Calculated properties

| Crystal | Symmetry | Method | Correlation contribution to the cohesive energy [eV per atom] |
|---|---|---|---|
| tetragonal Cd<sub>2</sub>OTe | I-42d | derived from AFQMC on cohesion (with the RPA's size correction) | 1.37 |
| alpha-aluminum oxide | R-3c | derived from AFQMC on cohesion (with the RPA's size correction) | 1.92 |
| HgCd2O3 | R-3m | derived from AFQMC on cohesion (with the RPA's size correction) | 1.73 |
| orthorhombic LiAlSeS | Pmm2 | derived from AFQMC on cohesion (with the RPA's size correction) | 1.28 |
| tetragonal Al<sub>2</sub>AsP | P-4m2 | derived from AFQMC on cohesion (with the RPA's size correction) | 1.59 |
| trigonal BaSiTeO<sub>6</sub> | P312 | derived from AFQMC on cohesion (with the RPA's size correction) | 2.24 |
| tetragonal Mg<sub>2</sub>BeN<sub>2</sub> | I4/mmm | derived from AFQMC on cohesion (with the RPA's size correction) | 1.64 |
| tetragonal ZnBeSi<sub>2</sub>N<sub>4</sub> | I-4 | derived from AFQMC on cohesion (with the RPA's size correction) | 2.01 |
| cubic Mg<sub>3</sub>ZnS<sub>4</sub> | P-43m | derived from AFQMC on cohesion (with the RPA's size correction) | 1.10 |
| tetragonal CuHg<sub>2</sub>BS<sub>4</sub> | I-4 | derived from AFQMC on cohesion (with the RPA's size correction) | 1.58 |
| rhombohedral AlSiTe<sub>3</sub> | R-3 | derived from AFQMC on cohesion (with the RPA's size correction) | 1.73 |
| tetragonal tristrontium aluminate (Sr<sub>3</sub>Al<sub>2</sub>O<sub>6</sub>) | I4/mmm | derived from AFQMC on cohesion (with the RPA's size correction) | 1.86 |
| Mg2GeO4 | Fd-3m | derived from AFQMC on cohesion (with the RPA's size correction) | 1.82 |
| rhombohedral Li<sub>4</sub>CdO<sub>3</sub> | R-3m | derived from AFQMC on cohesion (with the RPA's size correction) | 1.41 |
| tetragonal AgCd<sub>2</sub>InSe<sub>4</sub> | I-42m | derived from AFQMC on cohesion (with the RPA's size correction) | 1.25 |
| alpha-quartz silica | P3<sub>2</sub>21 | derived from AFQMC on cohesion (with the RPA's size correction) | 1.88 |